Calculated properties

Crystal & System & Theory & Remark & Result \\
\hline
amorphous hydrogenated silicon carbonitride (a-SiCN:H) containing 39 at.% hydrogen (Si36N22C28H54 model) & reaction Si-H + H2 → Si-H + H2 of one molecule with one Si-H bond, at one 1.49 Å bond picked as typical, with the attacked Si bonded to 1 H, 1 N and 2 C, and the leaving H to 1 Si, with the molecule beside it, before it reacts & r2SCAN+rVV10 & the glass is a bond-switching model & leaving-group distance d(Si–H_lg) at the attacked Si 1.49 Å; r(Si_attacked–H_mol) for the molecule's attacking atom 3.40 Å; distance between the attacking H of the molecule and the transferred H 0.75 Å; d(H_leaving–H_transferred) 2.30 Å \\
hydrogenated amorphous silicon nitride (SiN:H) with 20% H (modelled as Si44N62H26) & reaction Si-H + CH3OH → Si-OCH3 + H2 of one molecule with one Si-H bond, at one 1.48 Å bond picked for a low transition state, with the attacked Si bonded to 1 H and 3 N, and the leaving H to 1 Si, with the molecule beside it, before it reacts & r2SCAN+rVV10 & the glass is a bond-switching model & leaving-group distance d(Si–H_lg) at the attacked Si 1.48 Å; interatomic distance from the attacked Si center to the O of the reacting molecule 4.86 Å; separation between the incoming molecule's O and the transferred H 0.97 Å; d(H_leaving–H_transferred) 5.46 Å \\
amorphous Si52N56H16 (a model of Si-rich SiN:H at 13 at.% H concentration) & reaction Si-H + HF → Si-F + H2 of one molecule with one Si-H bond, at one 1.47 Å bond picked as typical, with the attacked Si bonded to 1 H and 3 N, and the leaving H to 1 Si, with the molecule beside it, before it reacts & r2SCAN+rVV10 & the glass is a bond-switching model & leaving-group distance d(Si–H_lg) at the attacked Si 1.50 Å; interatomic distance from the attacked Si center to the F of the reacting molecule 3.11 Å; separation between the incoming molecule's F and the transferred H 0.97 Å; d(H_leaving–H_transferred) 1.28 Å \\
a-Si:H supercell of composition H12Si108 (hydrogen atomic fraction 10%) & reaction Si-H + HF → Si-F + H2 of one molecule with one Si-H bond, at one 1.5 Å bond picked for a low product, with the attacked Si bonded to 1 H and 3 Si, and the leaving H to 1 Si, with the molecule beside it, before it reacts & r2SCAN+rVV10 & a learned potential made the glass & leaving-group distance d(Si–H_lg) at the attacked Si 1.52 Å; interatomic distance from the attacked Si center to the F of the reacting molecule 3.56 Å; separation between the incoming molecule's F and the transferred H 0.96 Å; d(H_leaving–H_transferred) 1.41 Å \\